Formula  Space group  Case  Functional  Result
Zr6AuBi2  P31m  point defect Hf_Zr (11-fold site), 1 of 18 replaced  r2SCAN  electronic density of states near the Fermi level (within about 0.4 eV) 0.656 states/eV per atom
PtPdAgAl  P4mm  Ge substituting for Al, 1 in 8  PET-OMat-S (machine-learned potential)  substitution energy E_sub 1.52 eV